Compound & Functional & Remark & Result \\
\hline
Ta$_{0.8}$Ti$_{0.2}$O$_{2.4}$ glass & r2SCAN+rVV10 & a learned potential made the glass & mass density 6.831 g/cc; E 97.1 GPa; average cation coordination number 5.60; mean bond length ⟨d⟩ 1.949 angstrom; energy of formation ΔE$_f$ -3.07 eV/atom \\
In$_{0.79}$Zn$_{0.11}$Al$_{0.1}$O$_{1.445}$ glass & r2SCAN+rVV10 & a learned potential made the glass & mass density 6.510 g/cc; E 108 GPa; average cation coordination number 5.34; mean bond length ⟨d⟩ 2.112 angstrom; energy of formation ΔE$_f$ -1.90 eV/atom \\
Ge$_{0.21}$Sb$_{0.1}$Te$_{0.09}$Se$_{0.6}$ glass & r2SCAN+rVV10 & a learned potential made the glass & mass density 4.566 g/cc; E 15.2 GPa; mean coordination number 2.54; mean bond length ⟨d⟩ 2.471 angstrom; energy of formation ΔE$_f$ -0.161 eV/atom \\
In$_{0.51}$Zn$_{0.23}$Sn$_{0.13}$W$_{0.13}$O$_{1.645}$ glass & r2SCAN+rVV10 & a learned potential made the glass & mass density 6.769 g/cc; E 103 GPa; average cation coordination number 5.40; mean bond length ⟨d⟩ 2.077 angstrom; energy of formation ΔE$_f$ -1.84 eV/atom \\
LaHfAlSiO$_x$N$_y$ glass (La:Hf:Al:Si = 64:16:12:8, O:N = 89:11) & r2SCAN+rVV10 & a learned potential made the glass & mass density 6.264 g/cc; E 91.5 GPa; average cation coordination number 6.00; mean bond length ⟨d⟩ 2.326 angstrom; energy of formation ΔE$_f$ -3.39 eV/atom \\
non-crystalline Fe$_{0.62}$Co$_{0.28}$Y$_{0.1}$ & r2SCAN meta-GGA & a learned potential made the glass & mass density 7.393 g/cc; mean coordination number 12.4; mean bond length ⟨d⟩ 2.663 angstrom; energy of formation ΔE$_f$ 0.0591 eV/atom \\
Hf$_{0.54}$Ta$_{0.3}$Nb$_{0.16}$O$_{2.23}$ glass & r2SCAN+rVV10 & a learned potential made the glass & mass density 8.225 g/cc; E 123 GPa; average cation coordination number 6.28; mean bond length ⟨d⟩ 2.058 angstrom; energy of formation ΔE$_f$ -3.35 eV/atom \\
Zn$_{0.62}$Sn$_{0.3}$In$_{0.08}$O$_{1.34}$ glass & r2SCAN+rVV10 & a learned potential made the glass & mass density 6.142 g/cc; E 106 GPa; average cation coordination number 4.87; mean bond length ⟨d⟩ 2.038 angstrom; energy of formation ΔE$_f$ -1.65 eV/atom \\
amorphous Al69Si23Ca8 oxide & r2SCAN+rVV10 & a learned potential made the glass & mass density 2.953 g/cc; E 117 GPa; average cation coordination number 4.53; mean bond length ⟨d⟩ 1.836 angstrom; energy of formation ΔE$_f$ -3.16 eV/atom \\
amorphous 53.7In2O3–26ZnO–8.9Ga2O3–11.4SnO2 (mol%) & r2SCAN+rVV10 & a learned potential made the glass & mass density 6.560 g/cc; E 114 GPa; average cation coordination number 5.32; mean bond length ⟨d⟩ 2.106 angstrom; energy of formation ΔE$_f$ -1.77 eV/atom \\
Ti$_{0.66}$Hf$_{0.28}$La$_{0.06}$O$_{1.97}$ glass & r2SCAN+rVV10 & a learned potential made the glass & mass density 5.663 g/cc; E 118 GPa; average cation coordination number 5.98; mean bond length ⟨d⟩ 2.038 angstrom; energy of formation ΔE$_f$ -3.45 eV/atom \\
Ge$_{0.21}$As$_{0.42}$Te$_{0.37}$ glass & r2SCAN+rVV10 & a learned potential made the glass & mass density 5.161 g/cc; E 24.9 GPa; mean coordination number 2.85; mean bond length ⟨d⟩ 2.567 angstrom; energy of formation ΔE$_f$ 0.0769 eV/atom \\
Ge$_{0.31}$Sb$_{0.11}$Te$_{0.151}$Se$_{0.429}$ glass & a learned potential & - & mass density 4.843 g/cc; atomic density (N) 32.75 atoms/nm³; mean coordination number 2.827 \\
amorphous Si71Ge21Mg8 oxide & r2SCAN+rVV10 & a learned potential made the glass & mass density 2.627 g/cc; E 66.1 GPa; average cation coordination number 4.05; mean bond length ⟨d⟩ 1.682 angstrom; energy of formation ΔE$_f$ -2.68 eV/atom \\
amorphous Ge35Te50Se15 & r2SCAN+rVV10 & a learned potential made the glass & mass density 5.204 g/cc; E 22.7 GPa; mean coordination number 2.74; mean bond length ⟨d⟩ 2.606 angstrom; energy of formation ΔE$_f$ 0.00259 eV/atom \\
amorphous Ta72Hf20Ti8 oxide & r2SCAN+rVV10 & a learned potential made the glass & mass density 7.476 g/cc; E 92.1 GPa; average cation coordination number 5.72; mean bond length ⟨d⟩ 1.985 angstrom; energy of formation ΔE$_f$ -3.15 eV/atom \\
Sn$_{0.52}$In$_{0.35}$Zr$_{0.13}$O$_{1.825}$ glass & r2SCAN+rVV10 & a learned potential made the glass & mass density 6.491 g/cc; E 114 GPa; average cation coordination number 5.86; mean bond length ⟨d⟩ 2.106 angstrom; energy of formation ΔE$_f$ -2.01 eV/atom \\
amorphous Bi69Nb20La6Pb5 oxide & r2SCAN+rVV10 & a learned potential made the glass & mass density 7.784 g/cc; E 50.1 GPa; average cation coordination number 5.39; mean bond length ⟨d⟩ 2.252 angstrom; energy of formation ΔE$_f$ -1.88 eV/atom \\
amorphous As44Ge16P7Se33 & r2SCAN+rVV10 & a learned potential made the glass & mass density 4.449 g/cc; E 22.8 GPa; mean coordination number 2.83; mean bond length ⟨d⟩ 2.430 angstrom; energy of formation ΔE$_f$ -0.00897 eV/atom \\
amorphous Si76Al16Ca8 oxide & r2SCAN+rVV10 & a learned potential made the glass & mass density 2.431 g/cc; E 77.2 GPa; average cation coordination number 4.15; mean bond length ⟨d⟩ 1.730 angstrom; energy of formation ΔE$_f$ -3.03 eV/atom \\
As$_{0.47}$Te$_{0.53}$ glass & a learned potential & - & mass density 5.378 g/cc; atomic density (N) 31.49 atoms/nm³; mean coordination number 2.624 \\
amorphous Fe73B22Nb5 & r2SCAN meta-GGA & a learned potential made the glass & mass density 7.409 g/cc; mean coordination number 12.2; mean bond length ⟨d⟩ 2.483 angstrom; energy of formation ΔE$_f$ 0.00991 eV/atom \\
Ga$_{0.54}$In$_{0.26}$Zn$_{0.2}$O$_{1.4}$ glass & r2SCAN+rVV10 & a learned potential made the glass & mass density 5.714 g/cc; E 111 GPa; average cation coordination number 4.74; mean bond length ⟨d⟩ 1.981 angstrom; energy of formation ΔE$_f$ -1.87 eV/atom \\
Ga$_{0.08}$Ge$_{0.45}$Se$_{0.28}$S$_{0.19}$ glass & r2SCAN+rVV10 & a learned potential made the glass & mass density 4.447 g/cc; E 39.3 GPa; mean coordination number 3.12; mean bond length ⟨d⟩ 2.439 angstrom; energy of formation ΔE$_f$ -0.198 eV/atom \\
Ti$_{0.4}$Hf$_{0.3}$Ta$_{0.3}$O$_{2.15}$ glass & r2SCAN+rVV10 & a learned potential made the glass & mass density 6.755 g/cc; E 103 GPa; average cation coordination number 5.81; mean bond length ⟨d⟩ 1.997 angstrom; energy of formation ΔE$_f$ -3.32 eV/atom \\
amorphous Ge38Sb7S55 & r2SCAN+rVV10 & a learned potential made the glass & mass density 3.565 g/cc; E 28.5 GPa; mean coordination number 2.81; mean bond length ⟨d⟩ 2.344 angstrom; energy of formation ΔE$_f$ -0.205 eV/atom \\
amorphous Si57Y30B13 oxide & r2SCAN+rVV10 & a learned potential made the glass & mass density 3.234 g/cc; E 72.4 GPa; average cation coordination number 4.67; mean bond length ⟨d⟩ 1.909 angstrom; energy of formation ΔE$_f$ -3.18 eV/atom \\
SiLaO$_x$N$_y$ glass (Si:La = 77:23, O:N = 24:76) & r2SCAN+rVV10 & a learned potential made the glass & mass density 3.928 g/cc; E 140 GPa; average cation coordination number 4.68; mean bond length ⟨d⟩ 2.030 angstrom; energy of formation ΔE$_f$ -1.71 eV/atom \\
amorphous Hf68Ba19Al13 oxynitride with 31% N & r2SCAN+rVV10 & a learned potential made the glass & mass density 7.909 g/cc; E 114 GPa; average cation coordination number 5.82; mean bond length ⟨d⟩ 2.253 angstrom; energy of formation ΔE$_f$ -2.93 eV/atom \\
amorphous Zn36In31Ga22Si11 oxide & r2SCAN+rVV10 & a learned potential made the glass & mass density 5.601 g/cc; E 94.4 GPa; average cation coordination number 4.71; mean bond length ⟨d⟩ 1.997 angstrom; energy of formation ΔE$_f$ -1.93 eV/atom \\
amorphous Sn65Zn25Ga10 oxide & r2SCAN+rVV10 & a learned potential made the glass & mass density 6.322 g/cc; E 126 GPa; average cation coordination number 5.41; mean bond length ⟨d⟩ 2.043 angstrom; energy of formation ΔE$_f$ -1.74 eV/atom \\
Si$_{0.66}$Na$_{0.34}$O$_{1.49}$ glass & r2SCAN+rVV10 & a learned potential made the glass & mass density 2.347 g/cc; E 52.5 GPa; average cation coordination number 4.35; mean bond length ⟨d⟩ 1.948 angstrom; energy of formation ΔE$_f$ -2.80 eV/atom \\